DFT results

interstitial H near the interface of ZrO2/SiO2 on Si(001), 1.0 Å into the amorphous ZrO2 from interface 3, the second interface of SiO2 with ZrO2, bonded to 1 O at charge +1, bonded to 2 Zr at charge -1 / hybrid DFT (HSE06) (remark: one site in one model; the H stays a proton, with its electrons on the stack's own atoms; not converged with the cell's size; its depth differs with its charge; this method missed its lab check) / U_eff (q = 0) -2.77 eV
InGaZnO4 [P2/m], O vacancy (VO), Ga and Zn ordered in rows, charge +1, spin 1/2, on the O site with 3 In and 1 Zn at a mean 2.12 Å, about Cs symmetry, nucleus: O with 1 Ga at 1.99 Å and 3 In at 2.18 to 2.23 Å, 2.18 Å from the atom with the most spin, mean of 2 alike / hybrid DFT (HSE06) (remark: this charge is never the stable one) / ¹⁷O A-tensor eigenvalue of smallest magnitude -57.9 MHz / ¹⁷O HFC principal value Aii (second largest in magnitude) -59.0 MHz / ¹⁷O A-tensor eigenvalue of largest magnitude -84.1 MHz / core correction A1c to the ¹⁷O Fermi-contact hyperfine coupling 5.54 MHz
fluorinated monoclinic HfO2(-111), with 18.3 F per nm², O atom (bonded to C) of intact adsorbed CoCp(CO)2, coverage 0.76 per nm² / PBEsol ΔSCF on r2SCAN+rVV10 geometries (remark: its lab check passed, but had no case like this; the surface is metastable, as it has a lower form; a bond of the surface opens) / O 1s binding energy (referenced to the vacuum level of the adsorbate-free surface, calibrated to one measured line) 539.40 eV / O 1s binding energy shift relative to the substrate peak 1.57 eV
sapphire (Al2O3), Cu dopant on an Al site (CuAl), total spin moment of 1 μB in the -1 charge state and 0 μB in the -2 charge state / DFT (r2SCAN) (remark: such energies were too low in their lab check) / vertical optical emission energy, conduction band to defect, charge -1 before capture 1.35 eV / E_abs for electron photoemission to the conduction band from q = -2 (vertical) 4.41 eV / vertical PL energy, valence band hole captured by the defect at q = -2 2.74 eV / vertical photoionization energy for hole emission from charge state -1 5.80 eV
Mo(110) covered by a half-monolayer O adlayer in threefold hollows, (2×1) periodicity, one impact of a neutral 15 eV Ar atom, 0° incidence, aimed 0.1 Å from the midpoint of the widest opening between the uppermost atoms, line of flight 1.57 Å from a Mo atom lying 0.1 Å beneath the top and 1.60 Å from another Mo atom lying 0.1 Å beneath the top, T_slab = 0 K, at the force maximum on the projectile / r2SCAN molecular dynamics (remark: one trajectory, not a mean) / force felt by the impacting particle 17.8 eV/Å / distance from the impinging particle to its closest molybdenum neighbor 1.92 Å / vertical distance of the projectile below the host's top atom (negative above it) -0.91 Å / projectile kinetic energy 3.26 eV
hydroxylated (0001) surface of hexagonal La2O3 with 10.0 OH groups per nm², reaction O-H* + TiCl4 → O-TiCl3* + HCl (first ligand exchange), 1.20 nm² surface cell / r2SCAN+rVV10 (remark: not checked against measurements) / E(separated products) − E(separated reactants) -1.48 eV / energy of reaction from isolated reactants to isolated products, at the best site identified -2.40 eV / reaction energy excluding product desorption (separated reactants to adsorbed products) -1.62 eV / desorption energy E_des (gaseous product) 0.14 eV
Ge-I, pair made of interstitial H and a lattice vacancy (H_i–V_Ge), at the measured lattice, charge 0, spin 1/2, about Cs symmetry, nucleus: Ge with 4 Ge at 2.44 to 2.49 Å, 5.89 Å from the atom with the most spin, mean of 2 alike / hybrid DFT (HSE06) (remark: probably depends on the cell's size; sensitive to the k-mesh) / spin density integrated over the atom's Voronoi cell 0.035 electrons / PAW-sphere s spin population of the atom 0.003 electrons / p contribution to the site's PAW-sphere spin magnetisation 0.019 electrons
BN [F-43m], W on B's site, neutral, 1 unpaired electron / PBEsol (partly with r2SCAN force constants) + T-matrix (remark: not checked against measurements; leaves out scattering by the defect's spin or reorientation; from a small supercell, whose images affect the defect strongly; the force constants are rough; sensitive to a small gap between the defect's levels) / lowest phonon scattering resonance frequency (sharp or broad) from phase-shift analysis 3.5 THz
BAs (F-43m) with Si on 3.12% of the B sites (1.1×10²¹ cm⁻³), periodic array of neutral dopants, at the undoped r2SCAN lattice, no spin-orbit coupling / LAK on r2SCAN geometries (remark: not checked against measurements) / EF relative to the CB edge (undoped host, equal number of excess electrons, jellium countercharge) 0.292 eV
bcc W symmetric tilt Σ9 (114)/[1-10] GB with S solute, most compressed W substitutional site, solute coverage 1/0.85 nm⁻² / DFT (r2SCAN) (remark: this method missed its lab check) / solute binding energy relative to a substitutional site in bulk W, negative if bound -2.58 eV
B4 ZnO, pair made of a Sn dopant on a Zn site and an Ag dopant on a Zn site (SnZn–AgZn), charge +2, spin 1/2, about C1 symmetry, nucleus: O with 3 Zn at 1.98 Å and 1 Ag at 2.15 Å, 2.15 Å from the atom with the most spin / hybrid DFT (HSE06) / a_iso(¹⁷O) -46.9 MHz / electron–nuclear dipolar coupling constant T for ¹⁷O (A∥ = A_iso + 2T) -37.5 MHz / ¹⁷O quadrupolar coupling constant CQ -4.04 MHz / asymmetry parameter η 0.05 / spin density integrated over the atom's Voronoi cell 0.225 electrons / PAW-sphere s spin population of the atom 0.007 electrons
bixbyite In2O3, Te dopant on an O site (TeO), μ_tot(q = +6) = 0 μB, μ_tot(q = +5) = 1 μB, q = +6 in a metastable atomic configuration / DD-r2SCAN (remark: it has rearranged away from the named sites; a lower state was found; one charge is never the lowest (negative U); an unsure charge correction; one vibration describes it poorly; such values missed their lab check) / HR factor, q = +6, starting at the q = +5 geometry 51 / effective phonon frequency ħΩ for charge state +6 in the +6/+5 configuration coordinate diagram 30 meV / effective phonon frequency ħΩ for charge state +5 in the +6/+5 configuration coordinate diagram 25 meV
InAlP2 [P-4m2], Pb on In's site / hybrid DFT (HSE06) / nearest-neighbor Pb-P distance (charge state +1) 2.58 Å / Δr(Pb) from the lattice site, q = +1 0.00 Å / nearest-neighbor Pb-P distance (charge state 0) 2.68 Å / Δr(Pb) from the lattice site, q = 0 0.01 Å / nearest-neighbor Pb-P distance (charge state -1) 2.75 Å / Δr(Pb) from the lattice site, q = -1 0.03 Å
reaction of HF with Cd(OH)(H2O)2–SeH (model compound for CdSe) that cleaves the Cd–Se linkage in aqueous solution, extra explicit waters: 3, etchant: 1 M, path: new group binds to the metal first / ωB97M-V/SMD//B3LYP-D4 (remark: this method missed its lab check; includes the metal's uptake of water; the metal may hold too few waters) / electronic energy of the pre-reaction complex with respect to the separated reactants -107.6 kJ/mol / relative electronic energy of TS1 (Cd–F bond forming, separated reactants = 0) -100.0 kJ/mol / Eel(intermediate) − Eel(separated reactants) with the bond intact and a new non-H2O ligand on the metal -113.4 kJ/mol / electronic energy of the second transition state relative to the separated reactants (Cd-O forms and Cd-Se breaks) -49.0 kJ/mol / electronic energy of the post-reaction complex with respect to the separated reactants -60.2 kJ/mol
non-centrosymmetric orthorhombic Pca21 ZrO2 co-substituted with N on 3.12% of the anion positions and Cl on 3.12% of the anion positions, mechanically free Zr32O60N2Cl2 cell, single-domain switching, spacer layers turning polar and polar layers nonpolar / r2SCAN+rVV10 / transition-state cell volume normalized per cation site 35.39 Å3 / calculated electronic band gap (at the transition state) 4.1 eV
diamond (C), Ag at a substitutional site (AgC), charge +2, spin 1/2, about C3v symmetry, nucleus: C with 3 C at 1.47 to 1.50 Å and 1 Ag at 1.90 Å, 3.16 Å from the atom with the most spin, mean of 3 alike / r2SCAN on HSE06 geometries / spin density integrated over the atom's Voronoi cell 0.036 electrons
α-quartz GeO2 [P3121], N on O's site next to interstitial H, charge +1, spin 1/2, about C1 symmetry / hybrid DFT (HSE06) / spin population summed over all Ge atoms -0.01 electrons / spin population summed over all H atoms 0.05 electrons / spin population summed over all N atoms 0.87 electrons / spin population summed over all O atoms 0.10 electrons
α-cristobalite SiO2(101) with 4.9 single silanols per nm², band of the bend of OH bonded to Si and Zn (one mode per cell) at the reacting site before the step Zn-O-H* + Hf(NMe2)4 → Zn-O-Hf(NMe2)3* + HNMe2 (earlier: ZnMe2 binds at O-H and loses Me as CH4, then H2O replaces the grafted group's Me with OH, releasing CH4), 1.6 nm² cell / rev-vdW-DF2 (remark: not checked against measurements) / out-of-plane IR intensity per cell 22 km/mol
ordered AlSb0.125As0.875 [F-43m], interstitial Mo (Mo_i), ordered alloy / DD-RSH-CAM (remark: a lower state may be missing; less sure for a partly filled d or f shell; this method missed its lab check) / trap level Et − Ev (+2/+1) 0.34 eV / trap depth Ec − Et (+2/+1) 1.44 eV / trap level Et − Ev (+1/0) 1.02 eV / trap depth Ec − Et (+1/0) 0.76 eV
Ga_i near the a-Al2O3/a-InGaZn4O7 interface, in a-Al2O3, 0.2 Å from interface 1, nearest neighbours 4 O (q = +3) and 3 O + 2 Zn (q = +1) / hybrid DFT (HSE06) (remark: one site in one model; the defect moves or rebonds away from this site; its depth differs with its charge) / net spin polarization N↑ − N↓ in charge state +3 0.00 μ_B / nearest-neighbor distance of the Ga atom, to O, charge state +3 1.822 Å / IAO charge on the gallium atom (q = +3) 1.05 e
wurtzite GaN [P63mc], Ca on Ga's site next to In on Ga's site, charge 0, spin 1/2, about C1 symmetry, nucleus: Ga with 4 N at 1.93 to 1.96 Å, 1.96 Å from the atom with the most spin / hybrid DFT (HSE06) / e²qQ/h for ⁶⁹Ga 21.7 MHz / asymmetry parameter η 0.26 / spin density integrated over the atom's Voronoi cell -0.008 electrons / PAW-sphere s spin population of the atom -0.005 electrons / p contribution to the site's PAW-sphere spin magnetisation -0.012 electrons / d-projected spin magnetization within the atom's PAW sphere 0.008 electrons
CO adsorbed on the clean IrO2(110) surface, coverage 0.83 × 10¹⁴ cm⁻², molecular state / rev-vdW-DF2 (remark: the thin slab distorts) / shortest bond from adsorbate C to surface Ir 1.86 Å
ligand redistribution TaH(CH3)2Cl2(g) + BH3(g) → TaH2(CH3)Cl2(g) + BH2CH3(g) / transition-state theory with Eckart tunneling on PW6B95-D3(BJ)//ωB97X-D3(BJ) (remark: not checked against measurements; in ωB97M-V at 300 °C it's limited by collisions, so only an upper bound; overstated, as the saddle lies below the reactants; the pair may be trapped as a complex) / log10(k∞/cm³ molecule⁻¹ s⁻¹) at 100 °C -9.2 / log10(k∞/cm³ molecule⁻¹ s⁻¹) at 200 °C -9.2 / log10(k∞/cm³ molecule⁻¹ s⁻¹) at 300 °C -9.1 / log10(k∞/cm³ molecule⁻¹ s⁻¹) at 400 °C -9.1
cubic GaP, vacancy-mediated S diffusion on the P sublattice, path: the lowest for long-range travel, charge -2 / DFT (r2SCAN) (remark: a rival form or path lies close; not checked against measurements) / migration volume (positive if pressure raises the barrier) -4.2 Å3 / minimum ∂Em/∂ε_biax over orientations, (001) plane, tensile strain positive 7 meV/% / rate of change of the diffusion barrier with equibiaxial tensile strain in the (001) plane, highest value over orientations 60 meV/% / lowest (signed) strain coefficient of the migration energy among orientations, under uniaxial tension along [110] -107 meV/% / max. dE_m/dε over orientations (uniaxial stress ∥ [110], tensile ε > 0) 139 meV/%